DFT results

band alignment in G0W0 (on r2SCAN's bands) gives the (10-10) surface plane of LiLa3GeS7 (P63) (against: water) a limiting overpotential available for splitting neutral water at the most stable facet from one-shot GW of 0.55 eV.